Task: estimate the MACE-MPA-0+D3(BJ) (machine-learned potential) result for CdZn4S2Te3 [R3m] (remark: without LO-TO splitting).
Answer: highest Γ-point phonon frequency 298 cm-1

Q: What does TASK give for palladium diarsenide (PdAs₂) [C2/c, no. 15]?
A: The electron effective mass is 0.15 m₀.

Q: What does DFT (PBEsol) give for Al₆N₅P [P31m, no. 157]?
A: The orientationally averaged refractive index in the long-wavelength limit is 2.369 and the birefringence (ne − no) is 0.087.

Q: What does PBEsol+U give for TiGeO₄ [F4̄3m, no. 216] (remark: doubtful: the cell and its end members may not have kept one structure)?
A: The TiO₂–GeO₂ mixing energy (Fd3̄m endmembers as reference) is -57.70 meV per atom.

Task: estimate the r2SCAN meta-GGA result for TiTaGaC [P3̄m1, no. 164] (+3% biaxial strain in the (0001) plane, other dimensions held).
Answer: lowest q = 0 optical phonon frequency ν_opt (minus sign if imaginary) 72.35 cm-1

Q: What does SevenNet-0 (machine-learned potential) give for hafnium lead carbide MAX phase?
A: The lowest q = 0 optical phonon frequency ν_opt (minus sign if imaginary) is 30.43 cm-1.

Q: What does r2SCAN meta-GGA give for Cu₂AuSbSe₄ [I4̄2m, no. 121]?
A: The calculated bandgap is 0.00 eV.

Q: What does DFT (PBEsol) give for Hg₂SnPbP₄ [I4̄, no. 82]?
A: The lowest q = 0 optical phonon frequency ν_opt (minus sign if imaginary) is 34.56 cm-1.

Q: What does DFT (PBEsol) give for ordered Mg₀.₇₅Zn₀.₂₅O [Pm3̄m, no. 221] (+2% biaxial strain in the (001) plane)?
A: The E_strain is 6.518 meV per atom and the average in-plane normal stress (+ tensile, − compressive) is 5.535 GPa.

Task: estimate the r²SCAN+SOC result for GaIn₄As₄N [Imm2, no. 44].
Answer: DOS within ~0.4 eV of EF 0.057 states/eV per atom

Task: estimate the r2SCAN meta-GGA result for Al₅PBi₂Sb₂ [R3m, no. 160] (+0.8% biaxial strain in the (0001) plane) (remark: without LO-TO splitting).
Answer: highest Γ-point phonon frequency 417 cm-1

Task: estimate the optPBE-vdW result for tin(IV) hydride (SnH₄) [C2/c, no. 15].
Answer: lowest q = 0 optical phonon frequency ν_opt (minus sign if imaginary) 25.54 cm-1

Task: estimate the DFT (PBEsol) result for In₂ZnSiTe₄ [I4̄2m, no. 121].
Answer: volume 28.1 Å³ per atom

Q: What does PET-MAD-S 1.6 (machine-learned potential) give for ordered AlAs₀.₆Sb₀.₄ [Imm2, no. 44]?
A: The Debye temperature from elastic constants is 333.3 K.

Q: What does DFT (PBEsol) give for Ag2CdSiSe3Te [Cm] (+3% biaxial strain in the (100) plane) (remark: without LO-TO splitting)?
A: The highest Γ-point phonon frequency is 372 cm-1.

Task: estimate the SCAN+rVV10 result for ZrSnC₂ [P3m1, no. 156] (remark: doubtful).
Answer: harmonic mean of the directional hole effective masses 0.872 m₀